Simulation summary

MgInAlSe4 in I-4 was studied in r2SCAN, where its lowest zone-center optical phonon frequency (negative if imaginary) equals 71.25 cm^-1, its direction-averaged optical dielectric constant equals 5.322, its direction-averaged n(0) equals 2.307 and its ne − no equals 0.038.
gallium monotelluride in R-3m was studied in rVV10, where its lowest zone-center optical phonon frequency (negative if imaginary) equals 44.48 cm^-1.
CoSnSi in P2_1/m was studied in HSE06, where its lowest zone-center optical phonon frequency (negative if imaginary) equals 94.31 cm^-1.
Within PBEsol, MgCd5Te6 in P3m1 is found to have a lowest zone-center optical phonon frequency (negative if imaginary) of 17.92 cm^-1, a κl,avg (300 K) of 3.918 W/m-K, a κph(300 K) perpendicular to the c axis of 4.223 W/m-K and a direction-averaged lattice contribution to the thermal conductivity at 300 K with every element isotopically pure of 3.974 W/m-K.
SnPb3C2Ge2 in Pmm2 was studied in PBEsol, where its lowest zone-center optical phonon frequency (negative if imaginary) equals 25.52 cm^-1.
BeZn3S4 in I-42m was studied in HSE06, where its lowest zone-center optical phonon frequency (negative if imaginary) equals 104.9 cm^-1.
Zn7S3Te4 in Imm2 (+3% shear deformation between [001] and [100]) was studied in PET-OMat-S (machine-learned potential), where its lowest zone-center optical phonon frequency (negative if imaginary) equals 36.09 cm^-1.
rubidium bisulfide in P2_1/m (+0.75% equibiaxial strain in (010)) was studied in r2SCAN, where its lowest zone-center optical phonon frequency (negative if imaginary) equals 35.99 cm^-1, its direction-averaged optical dielectric constant equals 2.635 and its direction-averaged n(0) equals 1.623.
Within PBEsol, CsRhTe2 in R-3m is found to have a lowest zone-center optical phonon frequency (negative if imaginary) of 53.77 cm^-1.
Within LDA+U, AgCuAl2O4 in P-6m2 (-2.4% equibiaxial strain in (0001)) is found to have a lowest zone-center optical phonon frequency (negative if imaginary) of 59.07 cm^-1, a direction-averaged optical dielectric constant of 5.491, a direction-averaged n(0) of 2.343 and a ne − no of -0.166.
Ba3SSe2 in P-3m1 was studied in PBEsol, where its lowest zone-center optical phonon frequency (negative if imaginary) equals 62.07 cm^-1, its direction-averaged optical dielectric constant equals 5.358, its direction-averaged n(0) equals 2.315 and its ne − no equals -0.002.
Cd4ZnSeTe4 in I-4m2 was studied in HSE06, where its lowest zone-center optical phonon frequency (negative if imaginary) equals 31.71 cm^-1.
MgIn2GeN4 in I-42m was studied in r2SCAN, where its lowest zone-center optical phonon frequency (negative if imaginary) equals 142.8 cm^-1, its κl,avg (300 K) equals 60.01 W/m-K, its κph(300 K) perpendicular to the c axis equals 61.65 W/m-K, its κph ∥ c at 300 K equals 56.73 W/m-K and its direction-averaged lattice contribution to the thermal conductivity at 300 K with every element isotopically pure equals 62.38 W/m-K.
NaIrSe2 in R3m was studied in PET-OMat-S (machine-learned potential), where its lowest zone-center optical phonon frequency (negative if imaginary) equals 94.73 cm^-1, its κl,avg (300 K) equals 4.883 W/m-K, its κph(300 K) perpendicular to the c axis equals 6.607 W/m-K, its κph ∥ c at 300 K equals 1.436 W/m-K and its direction-averaged lattice contribution to the thermal conductivity at 300 K with every element isotopically pure equals 4.925 W/m-K.
Within PBEsol, NaLiZrSe3 in C2/m ((001) biaxial strain, ε∥ = +1.6%, ε⊥ = 0) is found to have a lowest zone-center optical phonon frequency (negative if imaginary) of 55.28 cm^-1.
BaAuIn2Ge in I4mm was studied in SevenNet-0 (machine-learned potential), where its lowest zone-center optical phonon frequency (negative if imaginary) equals 32.17 cm^-1.